Calculated properties

Compound, Theory, Remark, Result
P4_2/mnm TiO2(100) on a P3_121 GeO2(10-11) substrate, r2SCAN+rVV10 with HSE06 band edges, -, valence band offset of TiO2 with respect to GeO2 1.30 eV; conduction band offset of TiO2 with respect to GeO2 -0.754 eV
"Pnma BaCl2(101) on a Pnma SrCaGe(101) substrate, coincidence cell 3", r2SCAN+rVV10 with HSE06 band edges, -, valence band offset of BaCl2 with respect to SrCaGe -4.26 eV; conduction band offset of BaCl2 with respect to SrCaGe 1.13 eV
Fm-3m KF(100) on a F-43m GaP(110) substrate, r2SCAN+rVV10 with HSE06 band edges, -, valence band offset of KF with respect to GaP -5.04 eV; conduction band offset of KF with respect to GaP 1.15 eV
Fm-3m SrSe(100) on a R-3m RbTbSe2(10-14) substrate, r2SCAN+rVV10 with HSE06 band edges, 4f levels left out, valence band offset of SrSe with respect to RbTbSe2 -0.249 eV; conduction band offset of SrSe with respect to RbTbSe2 0.153 eV
Fm-3m MgO(100) on I4/mmm Sr2TiO4(001), r2SCAN+rVV10 with HSE06 band edges, -, valence band offset of MgO with respect to Sr2TiO4 -0.389 eV; conduction band offset of MgO with respect to Sr2TiO4 2.77 eV
P-3m1 MgCl2(0001) on a P-4m2 CdZnTe2(112) [zincblende (110)] substrate, r2SCAN+rVV10 with HSE06 band edges, -, valence band offset of MgCl2 with respect to CdZnTe2 -3.64 eV; conduction band offset of MgCl2 with respect to CdZnTe2 1.83 eV
Fm-3m NaBr(100) on a Fd-3m CoAl2O4(100) substrate, r2SCAN+rVV10 with HSE06 band edges, -, valence band offset of NaBr with respect to CoAl2O4 -0.696 eV; conduction band offset of NaBr with respect to CoAl2O4 -0.447 eV
P-62m SrAs(10-10) on an Amm2 BaTiO3(100) substrate, r2SCAN+rVV10 with HSE06 band edges, -, valence band offset of SrAs with respect to BaTiO3 3.33 eV; conduction band offset of SrAs with respect to BaTiO3 0.389 eV
"P-3m1 HfS2(0001) on a Fm-3m HfO2(111) substrate, coincidence cell 2", r2SCAN+rVV10 with HSE06 band edges, -, valence band offset of HfS2 with respect to HfO2 1.10 eV; conduction band offset of HfS2 with respect to HfO2 -2.49 eV
Fm-3m MgO(100) on a R-3m KSmS2(10-14) substrate, r2SCAN+rVV10 with HSE06 band edges, 4f levels left out, valence band offset of MgO with respect to KSmS2 -0.950 eV; conduction band offset of MgO with respect to KSmS2 2.65 eV
"Fm-3m KF(100) on a Fd-3m Si(110) substrate, coincidence cell 2", r2SCAN+rVV10 with HSE06 band edges, -, valence band offset of KF with respect to Si -5.31 eV; conduction band offset of KF with respect to Si 1.98 eV
Pnma SrZrO3(010) on an Amm2 BaTiO3(100) substrate, r2SCAN+rVV10 with HSE06 band edges, -, valence band offset of SrZrO3 with respect to BaTiO3 -0.409 eV; conduction band offset of SrZrO3 with respect to BaTiO3 1.38 eV
Fm-3m LiF(100) on a Pm-3m BaSnO3(100) substrate, r2SCAN+rVV10 with HSE06 band edges, -, valence band offset of LiF with respect to BaSnO3 -2.68 eV; conduction band offset of LiF with respect to BaSnO3 6.58 eV
Fm-3m SrCl2(110) on a F-43m SiGe(110) substrate, r2SCAN+rVV10 with HSE06 band edges, -, valence band offset of SrCl2 with respect to SiGe -3.85 eV; conduction band offset of SrCl2 with respect to SiGe 1.79 eV
"Fm-3m SrF2(111) on a F-43m CdS(111)A substrate, coincidence cell 2", r2SCAN+rVV10 with HSE06 band edges, -, valence band offset of SrF2 with respect to CdS -3.68 eV; conduction band offset of SrF2 with respect to CdS 3.29 eV
P6_3/mmc MoS2(0001) on a P-3m1 MgO2H2(0001) substrate, r2SCAN+rVV10 with HSE06 band edges, -, valence band offset of MoS2 with respect to MgO2H2 0.281 eV; conduction band offset of MoS2 with respect to MgO2H2 -4.82 eV